Simulation summary

compound	symmetry	system	theory	remark	result
Fe3Pt2	I4/mmm	-	TPSS	-	density of electronic states g(E) within roughly 0.2 eV on either side of the Fermi level 0.822 states/eV per atom; spin polarization near the Fermi level -21.63 %; largest local spin magnetic moment μ$_{spin}$ 2.759 μB
MgSnSeTe	P$\bar{6}$m2	P = 1 GPa	r2SCAN+rVV10	-	density of electronic states g(E) within roughly 0.2 eV on either side of the Fermi level 0.507 states/eV per atom
CrCo2Si	Fm-3m	-	DFT-PBEsol	-	density of electronic states g(E) within roughly 0.2 eV on either side of the Fermi level 0.569 states/eV per atom; Fermi velocity averaged over the Fermi surface 1.848 10⁵ m/s; spin polarization near the Fermi level 98.19 %; largest local spin magnetic moment μ$_{spin}$ 1.916 μB
Si4CSn3	Pm	+2% uniaxial strain along [010]	DFT (LDA)	-	density of electronic states g(E) within roughly 0.2 eV on either side of the Fermi level 0.137 states/eV per atom; strain-induced change in total energy 2.138 meV per atom; uniaxial stress (tension positive) 1.582 GPa
CdGePAs	R3m	-	rev-vdW-DF2	-	density of electronic states g(E) within roughly 0.2 eV on either side of the Fermi level 0.358 states/eV per atom; Fermi velocity averaged over the Fermi surface 3.837 10⁵ m/s
NbSbI	P-6m2	-	optB88-vdW	-	density of electronic states g(E) within roughly 0.2 eV on either side of the Fermi level 0.618 states/eV per atom
RuMoN$_{2}$	R$\bar{3}$m	-	DFT-r2SCAN	-	density of electronic states g(E) within roughly 0.2 eV on either side of the Fermi level 0.728 states/eV per atom; Fermi velocity averaged over the Fermi surface 4.481 10⁵ m/s
NbSSe	P$\bar{3}$m1	in the MoSSe lattice	DFT-PBE	-	density of electronic states g(E) within roughly 0.2 eV on either side of the Fermi level 0.835 states/eV per atom
NiAs-type titanium monoantimonide	P6$_{3}$/mmc	-	DFT (LDA)	-	density of electronic states g(E) within roughly 0.2 eV on either side of the Fermi level 0.904 states/eV per atom; Fermi velocity averaged over the Fermi surface 2.497 10⁵ m/s
CoNi$_{4}$Cu$_{5}$	P$\bar{6}$m2	-	DFT-PBEsol	doubtful	density of electronic states g(E) within roughly 0.2 eV on either side of the Fermi level 1.146 states/eV per atom
TaNbSe$_{3}$	P2$_{1}$/m	P = 2 GPa	r2SCAN+rVV10	-	density of electronic states g(E) within roughly 0.2 eV on either side of the Fermi level 0.393 states/eV per atom
CoZnTe$_{2}$	R3m	-1.5% [1$\bar{1}$00] uniaxial strain	DFT-PBE	-	density of electronic states g(E) within roughly 0.2 eV on either side of the Fermi level 0.490 states/eV per atom; Fermi velocity averaged over the Fermi surface 3.798 10⁵ m/s; spin polarization near the Fermi level -6.57 %; largest local spin magnetic moment μ$_{spin}$ 1.708 μB